DFT results

cubic Sc2ZnS4 (Fd-3m, cubic), neutral V_S, 28-site supercell, all Δμ = 0 relative to the elemental phases by PBE -> ΔEf 3.44 eV
trigonal HfZrTiN3 (P3m1, trigonal), neutral V_N (next to 3 Ti and 3 Zr), 24-site supercell, all Δμ = 0 relative to the elemental phases by PET-OMat-S (machine-learned potential) -> ΔEf 3.01 eV
B8 aluminum arsenide, neutral Al_i, supercell size: 72 atoms, chemical potential limit: As-rich by PBEsol (remark: doubtful) -> ΔEf 1.42 eV
Ga3Al3NP5 (Cm), neutral Al-on-Ga antisite (next to 2 N and 2 P), 36-atom cell, from the pure elements by PET-MAD-S 1.6 (machine-learned potential) -> ΔEf -0.91 eV